DFT results

| formula | system | functional | remark | result |
|---|---|---|---|---|
| 5-layer MoS2 with AbA BcB AbA BcB AbA stacking | stacking written from the bottom layer up, anion sites capitalized | rev-vdW-DF2 | not checked against measurements | interlayer spacing between layers 1 and 2 from the bottom (nearest atomic planes) 3.018 Å; interlayer spacing between layers 2 and 3 from the bottom (nearest atomic planes) 3.018 Å; interlayer spacing between layers 3 and 4 from the bottom (nearest atomic planes) 3.018 Å; interlayer spacing between layers 4 and 5 from the bottom (nearest atomic planes) 3.018 Å |
| 4-layer stack of H-MoTe2 in AbA BcB CaC AbA stacking | stacking written from the bottom layer up, anion sites capitalized | DFT-LDA | not checked against measurements | interlayer spacing between layers 1 and 2 from the bottom (nearest atomic planes) 3.331 Å; interlayer spacing between layers 2 and 3 from the bottom (nearest atomic planes) 3.339 Å; interlayer spacing between layers 3 and 4 from the bottom (nearest atomic planes) 3.332 Å |
| 5-layer stack of WS2 in AbA CaC AbA BaB AbA stacking | stacking written from the bottom layer up, anion sites capitalized | rev-vdW-DF2 | not checked against measurements | interlayer spacing between layers 1 and 2 from the bottom (nearest atomic planes) 3.051 Å; interlayer spacing between layers 2 and 3 from the bottom (nearest atomic planes) 3.050 Å; interlayer spacing between layers 3 and 4 from the bottom (nearest atomic planes) 3.055 Å; interlayer spacing between layers 4 and 5 from the bottom (nearest atomic planes) 3.056 Å |
| a 5-layer stack of WSe2 in AbA CaC AbA BaB AbA stacking | sites lettered from the bottom, anions in capitals | rev-vdW-DF2 | not checked against measurements | interlayer spacing between layers 1 and 2 from the bottom (nearest atomic planes) 3.186 Å; interlayer spacing between layers 2 and 3 from the bottom (nearest atomic planes) 3.186 Å; interlayer spacing between layers 3 and 4 from the bottom (nearest atomic planes) 3.178 Å; interlayer spacing between layers 4 and 5 from the bottom (nearest atomic planes) 3.177 Å |
| 5-layer stack of BN in Ab Bc Ab Bc Ca stacking | stacking written from the bottom layer up, anion sites capitalized | DFT-LDA | not checked against measurements | interlayer spacing between layers 1 and 2 from the bottom (nearest atomic planes) 3.227 Å; interlayer spacing between layers 2 and 3 from the bottom (nearest atomic planes) 3.228 Å; interlayer spacing between layers 3 and 4 from the bottom (nearest atomic planes) 3.229 Å; interlayer spacing between layers 4 and 5 from the bottom (nearest atomic planes) 3.228 Å |
| 3-layer stack of GaS in AbbA BccB CbbC stacking | stacking written from the bottom layer up, anion sites capitalized | r²SCAN+rVV10 | - | interlayer spacing between layers 1 and 2 from the bottom (nearest atomic planes) 3.183 Å; interlayer spacing between layers 2 and 3 from the bottom (nearest atomic planes) 3.207 Å |
| multilayer MoSe2 with 4 layers ordered AbA, BcB, AbA, BaB from the bottom up | stacking written from the bottom layer up, anion sites capitalized | optB86b-vdW | not checked against measurements | interlayer spacing between layers 1 and 2 from the bottom (nearest atomic planes) 3.166 Å; interlayer spacing between layers 2 and 3 from the bottom (nearest atomic planes) 3.168 Å; interlayer spacing between layers 3 and 4 from the bottom (nearest atomic planes) 3.173 Å |
| 4-layer stack of InSe in AbbA BccB CbbC AccA stacking | stacking written from the bottom layer up, anion sites capitalized | rev-vdW-DF2 | not checked against measurements | interlayer spacing between layers 1 and 2 from the bottom (nearest atomic planes) 3.004 Å; interlayer spacing between layers 2 and 3 from the bottom (nearest atomic planes) 3.073 Å; interlayer spacing between layers 3 and 4 from the bottom (nearest atomic planes) 3.004 Å |
| a 5-layer stack of GaSe in AbbA BccB AbbA BccB AbbA stacking | sites lettered from the bottom, anions in capitals | DFT-LDA | not checked against measurements | interlayer spacing between layers 1 and 2 from the bottom (nearest atomic planes) 3.096 Å; interlayer spacing between layers 2 and 3 from the bottom (nearest atomic planes) 3.094 Å; interlayer spacing between layers 3 and 4 from the bottom (nearest atomic planes) 3.094 Å; interlayer spacing between layers 4 and 5 from the bottom (nearest atomic planes) 3.096 Å |
| stack of MoSe2, MoSe2 and WSe2 (bottom to top) in AbA BcB CaC stacking | site letters run upward, cations lowercase and anions uppercase, layers constrained to equal in-plane lattice constants | optB86b-vdW | not checked against measurements | interlayer spacing between layers 1 and 2 from the bottom (nearest atomic planes) 3.167 Å; interlayer spacing between layers 2 and 3 from the bottom (nearest atomic planes) 3.186 Å |
| MoS2/MoS2/WS2 trilayer (bottom to top) with AbA BaB AcA stacking | site letters run upward, cations lowercase and anions uppercase, layers constrained to equal in-plane lattice constants | DFT-LDA | not checked against measurements | interlayer spacing between layers 1 and 2 from the bottom (nearest atomic planes) 2.923 Å; interlayer spacing between layers 2 and 3 from the bottom (nearest atomic planes) 2.924 Å |